Computed values

hexagonal YPd2Sn (P63/mmc); DFT (r2SCAN); average atomic basin volume of yttrium from Bader analysis: 15.1 Å3; average atomic basin volume of palladium from Bader analysis: 21.6 Å3; average atomic basin volume of tin from Bader analysis: 22.3 Å3
monoclinic Cu2MoO4(SeO3) (P21/c); r2SCAN+rVV10; mh* (13° from c*): 5.1 m_e; effective hole mass along a direction 13° from the a axis: 8.9 m_e